DFT results

According to r2SCAN+U, Rb₂Fe₄O₇ (space group #162) has a ρ_calc of 5.04 g cm⁻³ and an energy relative to competing phases of 21 meV atom⁻¹.

According to r²SCAN, KOsO₃ (space group #148) has a ρ_calc of 6.23 g cm⁻³ and a cohesive energy of 4.84 eV/atom.

At the GGA-PBE level, CsCoCl₃ (space group #194) shows a ρ_calc of 3.51 g cm⁻³ and a cohesive energy of 3.23 eV/atom.

At the r²SCAN level, Sr₂Cu₂O₅ (space group #51) shows a ρ_calc of 5.61 g cm⁻³, an energy relative to competing phases of 71 meV atom⁻¹, a cohesive energy of 4.59 eV/atom and a Fermi-level density of states of 0.41 per eV per atom.

At the r2SCAN+U level, MnFe₂O₃ (space group #115) shows a ρ_calc of 4.75 g cm⁻³.

At the LAK level, K₂NaP (space group #194) shows a ρ_calc of 1.85 g cm⁻³ and an energy relative to competing phases of -25 meV atom⁻¹.

According to GGA-PBE, perovskite-type LuRh₃B has a ρ_calc of 11.31 g cm⁻³, an energy relative to competing phases of -53 meV atom⁻¹, a cohesive energy of 6.31 eV/atom and a Fermi-level density of states of 0.76 per eV per atom.

At the PBE+U level, MnO (space group #31) shows a ρ_calc of 4.05 g cm⁻³. In the lab, MnO (Fm-3m) shows a density of 5.43 g/cm³ (293 K).

According to r²SCAN, Li₃Nb₆O₁₁ (space group #164) has a ρ_calc of 5.38 g cm⁻³, a cohesive energy of 6.24 eV/atom and a Fermi-level density of states of 0.037 per eV per atom.

At the r2SCAN+rVV10 level, KTl₂MnCl₅ (space group #123) shows a ρ_calc of 4.35 g cm⁻³, an energy relative to competing phases of 32 meV atom⁻¹ and a cohesive energy of 3.33 eV/atom.

At the r2SCAN+rVV10 level, Be₂Al₂Se₅ (space group #4) shows a ρ_calc of 4.07 g cm⁻³, an energy relative to competing phases of 19 meV atom⁻¹ and a cohesive energy of 4.16 eV/atom.

According to GGA-PBE, Cs3Cr2I9 (space group R3m) has a ρ_calc of 4.37 g cm⁻³, an energy relative to competing phases of 11 meV atom⁻¹ and a cohesive energy of 2.51 eV/atom.

According to r²SCAN, RbBe₃FeF₉ (space group #174) has a ρ_calc of 2.93 g cm⁻³ and a cohesive energy of 4.95 eV/atom.

At the r²SCAN level, Ag2RaGeTe4 (space group I222) shows a ρ_calc of 6.19 g cm⁻³ and a cohesive energy of 3.12 eV/atom.

At the r2SCAN+rVV10 level, half-Heusler ErAuSn (space group F-43m) shows a ρ_calc of 11.08 g cm⁻³.

At the r²SCAN level, KCuRuF₇ (space group #15) shows a ρ_calc of 3.76 g cm⁻³, an energy relative to competing phases of 21 meV atom⁻¹ and a cohesive energy of 3.92 eV/atom.

According to PBE+U, La4CuMn3O12 (space group P-1) has a ρ_calc of 6.57 g cm⁻³ and a Fermi-level density of states of 0.13 per eV per atom.

According to r2SCAN+D4, C3NCl (space group P21/m) has a ρ_calc of 1.62 g cm⁻³ and an energy relative to competing phases of 759 meV atom⁻¹.

At the r²SCAN level, Ba₂TiVO₆ (space group #107) shows a ρ_calc of 6.09 g cm⁻³, an energy relative to competing phases of 46 meV atom⁻¹ and a cohesive energy of 6.22 eV/atom.

At the r²SCAN level, FeCo₂Ir₅ (space group #12) shows a ρ_calc of 17.67 g cm⁻³, a cohesive energy of 6.24 eV/atom and a Fermi-level density of states of 0.892 per eV per atom.

According to r²SCAN, CoV₂Se₄ (space group #12) has a ρ_calc of 5.99 g cm⁻³ and a cohesive energy of 4.25 eV/atom.

At the r²SCAN level, Rb₂Hg₂InPb (space group #12) shows a ρ_calc of 7.47 g cm⁻³, an energy relative to competing phases of 98 meV atom⁻¹, a cohesive energy of 1.47 eV/atom and a Fermi-level density of states of 0.50 per eV per atom.

At the r2SCAN+rVV10 level, HfTa₃Te (space group #129) shows a ρ_calc of 13.53 g cm⁻³, an energy relative to competing phases of 61 meV atom⁻¹, a cohesive energy of 7.11 eV/atom and a Fermi-level density of states of 0.77 per eV per atom.

According to GGA-PBE, Zr₂Be (space group #139) has a ρ_calc of 5.73 g cm⁻³, a cohesive energy of 5.38 eV/atom and a Fermi-level density of states of 0.90 per eV per atom.